- amorphous InGaZnO4 of low density (5.24 g/cm³), O atom (bonded to 2 Ga and 1 Zn; 3.15 Å from the defect) at an O vacancy (charge 0; the missing O was bonded to 2 Ga and 1 Zn; nearest metals Ga at 1.5 Å, Ga at 1.6 Å, Zn at 1.9 Å, Zn at 3.1 Å and Ga at 3.7 Å): r2SCAN (remark: such values missed their lab check; a learned potential made the glass) NQCC C_Q for ¹⁷O 4.06 MHz, asymmetry parameter η of the electric field gradient tensor 0.82